DFT results

AlGa$_2$As$_3$ (Imm2), +0.8% [010] uniaxial strain
functional: PBE
remark: doubtful
⟨ε$_∞$⟩: 13.54
directionally averaged long-wavelength refractive index: 3.680

L11 CuNi
functional: PBEsol
avg. Fermi velocity v$_F$: 3.516 10⁵ m/s
largest local spin magnetic moment μ$_{spin}$: 0.094 μB

B2 ZnGd
functional: PBE
electronic DOS in a window of about ±0.2 eV centered on the Fermi energy: 0.994 states/eV per atom
avg. Fermi velocity v$_F$: 3.271 10⁵ m/s
spin polarization near the Fermi level: 9.92 %
largest local spin magnetic moment μ$_{spin}$: 6.943 μB

MgGeN$_2$ (R3m)
functional: PBE
remark: doubtful: it includes the strain energy of another functional's geometry
E$_{form}$: -0.33 eV atom⁻¹